Simulation summary

Crystal; Case; Functional; Remark; Isotropic part of the ¹³⁹La hyperfine tensor [MHz]; Lanthanum-139 axial hyperfine parameter b (with A∥ = a + 2b) [MHz]
hexagonal lanthana; vacancy-Al pair (V_O–Al_La), charge +1, spin 1/2, on the O site with 6 La at a mean 2.73 Å, about Cs symmetry, nucleus: La with 6 O at 2.34 to 2.77 Å, 3.89 Å from the atom with the most spin, mean of 2 alike; DD-PBE0 on HSE06 geometries; the isotropic part lacks core polarization; 190; 24.2